Simulation summary

According to HSE06 with spin-orbit coupling, CaBi2O(BO3)2 (space group Pnma) has a share of Rashba's pattern in the conduction edge's spins in HSE06 of 0.00 %, a valley splitting of the valence edge in HSE06 of 0.000 meV and an excess of the least direct gap over the band gap with spin-orbit coupling in HSE06 of 0.00 eV.

At the HSE06 with spin-orbit coupling level, tetragonal BiOCl (space group P4/nmm) shows a share of Rashba's pattern in the conduction edge's spins in HSE06 of 0.00 %, a valley splitting of the valence edge in HSE06 of 0.000 meV and an excess of the least direct gap over the band gap with spin-orbit coupling in HSE06 of 0.50 eV.

According to HSE06 with spin-orbit coupling, Cd5SeS4 (space group R3m) has a share of Rashba's pattern in the conduction edge's spins in HSE06 of 0.00 %, a valley splitting of the valence edge in HSE06 of 0.000 meV and an excess of the least direct gap over the band gap with spin-orbit coupling in HSE06 of 0.00 eV.